Computed values

r²SCAN run on Y2WO6 (P2/c) finished: mean Bader atomic volume of yttrium = 12.0 Å^3, mean Bader atomic volume of tungsten = 9.0 Å^3, mean Bader atomic volume of oxygen = 13.2 Å^3